Simulation summary

[r2SCAN molecular dynamics] initially clean Mo(110) with 7.2 Br atoms added per nm², recoil ejection of MoBr from the surface, kick along the outward normal to the group MoBr as a whole with ligands that it shared with its neighbours, which has 10 Mo-Mo, 1 Mo-Br and 2 Br-Mo bonds to the surface and whose Mo lies 2.07 Å below the highest atom, 0.84 nm² cell at 0 K, one trajectory after a recoil of 11.04 eV: magnetic moment within the MoBr's atomic spheres (at 15.76 fs) = 0.00 μB, magnetic moment within the MoBr's atomic spheres (at 32.77 fs) = 1.39 μB, magnetic moment within the MoBr's atomic spheres (at 51.35 fs) = 2.54 μB, magnetic moment within the MoBr's atomic spheres (at 71.94 fs) = 3.13 μB, magnetic moment within the MoBr's atomic spheres (at 99 fs) = 3.51 μB, magnetic moment within the MoBr's atomic spheres (at 128.31 fs) = 3.74 μB